{"formula": "orthorhombic barium strontium beryllium phosphide (BaSrBe4P4)", "sg": "Cmmm, no. 65", "xc": "r2SCAN meta-GGA", "crystallographic density Dx [g/cm³]": 3.65, "formation energy with respect to competing phases [meV per atom]": 5, "cohesive energy [eV/atom]": 4.10}